Simulation summary

According to MACE-MPA-0 (machine-learned potential), PtPdMgGe$_{2}$ (I-4m2, No. 119) (remark: doubtful: the cell is unstable against strain in DFT) has an elastic constant C11 of 88.01 GPa, an elastic constant C12 of 108.9 GPa, an elastic constant C13 of 100.8 GPa, an elastic constant C33 of 136.6 GPa and an elastic constant C44 of -5.52 GPa.

At the HSE06 level, Pt (Im-3m, No. 229) (remark: doubtful: the cell is unstable against strain in DFT) shows an elastic constant C11 of 217.7 GPa, an elastic constant C12 of 295.7 GPa and an elastic constant C44 of 131.7 GPa.

According to PET-OMat-S (machine-learned potential), YN$_{2}$ (Fm-3m, No. 225) (remark: doubtful: the cell is unstable against strain in DFT) has an elastic constant C11 of 60.50 GPa, an elastic constant C12 of 145.1 GPa and an elastic constant C44 of 43.04 GPa.

According to SevenNet-0 (machine-learned potential), GaIr$_{2}$Fe (Fm-3m, No. 225) (at p = 6 GPa) has an elastic constant C11 of 197.3 GPa, an elastic constant C12 of 252.6 GPa and an elastic constant C44 of -6.24 GPa.

According to r2SCAN+D3(BJ), WMo2S5Te (P3m1) (remark: doubtful: the smearing may have much effect on the result) has an elastic constant C11 of 222.1 GPa and an elastic constant C12 of 52.04 GPa.

At the PET-OMat-S (machine-learned potential) level, Fe2ZrGa2 (I4/mmm) shows an elastic constant C11 of 116.2 GPa, an elastic constant C12 of 155.8 GPa, an elastic constant C13 of 85.87 GPa, an elastic constant C33 of 191.3 GPa and an elastic constant C44 of 64.36 GPa.

According to PET-MAD-S 1.6 (machine-learned potential), Ag$_{5}$F$_{4}$I (I4/m, No. 87) has an elastic constant C11 of 80.83 GPa, an elastic constant C12 of 66.54 GPa, an elastic constant C13 of 27.54 GPa, an elastic constant C33 of 79.70 GPa and an elastic constant C44 of -8.67 GPa.

At the SevenNet-0 (machine-learned potential) level, Pd3Au2AgIn2 (R3m) shows an elastic constant C11 of 163.1 GPa, an elastic constant C12 of 118.0 GPa, an elastic constant C13 of 101.0 GPa, an elastic constant C33 of 176.5 GPa and an elastic constant C44 of 8.51 GPa.